Crystal; System; Functional; Remark; Result
HfO2 (amorphous, 6.7 surface F per nm²); Si atom (bonded to 4 F, and to O of the surface) of intact adsorbed SiF4, adsorbed at a surface density of 0.84 × 10¹⁴ per cm²; r2SCAN ΔSCF on r2SCAN+rVV10 geometries; "not checked against measurements; one small patch, and a learned potential made the glass; the surface is metastable, as it has a lower form; a bond of the surface opens"; "core-level Si 2p3/2 binding-energy shift (relative to Si bonded to 4 F in gaseous SiF4) -2.40 eV; initial-state part of the Si 2p3/2 shift (relative to Si bonded to 4 F in gaseous SiF4) -0.33 eV; final-state (screening) part of the Si 2p3/2 shift (relative to Si bonded to 4 F in gaseous SiF4) -2.07 eV"
(10-10)-oriented AlN whose outermost Al atoms each carry one NH2 and whose outermost N atoms each carry one H; Si atom (bonded to 4 Cl, and to 2 N of the surface) of intact adsorbed SiCl4, adsorbed at a surface density of 1.08 × 10¹⁴ per cm²; HSE06 ΔSCF on r2SCAN+rVV10 geometries; not checked against measurements; core-level Si 2p3/2 binding-energy shift (relative to Si bonded to 4 Cl in gaseous SiCl4) -3.47 eV
bare Co(0001); "Si atom (bonded to 2 H, and to 3 Co of the surface; one of 2 alike) of intact adsorbed Si2H6, coverage 1.19 per nm²"; RPBE ΔSCF on r2SCAN+rVV10 geometries; "not checked against measurements; partly dissociated, with a bond stretched by over 18%; at best metastable, as a reacted form is lower"; core-level Si 2p3/2 binding-energy shift (relative to Si bonded to 3 H and Si in gaseous Si2H6, after adding the adsorbate-free surface's work function) -1.92 eV
bare Ge(100), with buckled dimers (p(2×2)); "Si atom (in SiH3; bonded to 3 H, and to Ge of the surface) of the adsorbed product of the step SiH3(NiPr2) → SiH3* + NiPr2*, coverage 0.78 per nm²"; PBEsol ΔSCF on r2SCAN+rVV10 geometries; "not checked against measurements; the product may have lower forms"; core-level Si 2p3/2 binding-energy shift (relative to Si bonded to 3 H and N in gaseous SiH3(NiPr2)) -1.67 eV
clean m-ZrO2(-111); Si atom (bonded to 3 Cl and Si, and to O of the surface) of intact adsorbed Si2Cl6, adsorbed at a surface density of 0.75 × 10¹⁴ per cm²; PBEsol ΔSCF on r2SCAN+rVV10 geometries; "not checked against measurements; at best metastable, as a reacted form is lower"; core-level Si 2p3/2 binding-energy shift (relative to Si bonded to 3 Cl and Si in gaseous Si2Cl6) -1.65 eV
clean Pd(111) surface; "Si atom (in C6H14NSi; bonded to N, and to 3 Pd of the surface) of reacted SiH3(NiPr2) (split into C6H14NSi (on Pd) and 3 × H (on Pd)), adsorbed at a surface density of 0.95 × 10¹⁴ per cm²"; r2SCAN ΔSCF on r2SCAN+rVV10 geometries; "not checked against measurements; other products may be lower"; "core-level Si 2p3/2 binding-energy shift (relative to Si bonded to 3 H and N in gaseous SiH3(NiPr2), after adding the adsorbate-free surface's work function) -1.46 eV; initial-state part of the Si 2p3/2 shift (relative to Si bonded to 3 H and N in gaseous SiH3(NiPr2), after adding the adsorbate-free surface's work function) 1.93 eV; final-state (screening) part of the Si 2p3/2 shift (relative to Si bonded to 3 H and N in gaseous SiH3(NiPr2), after adding the adsorbate-free surface's work function) -3.39 eV"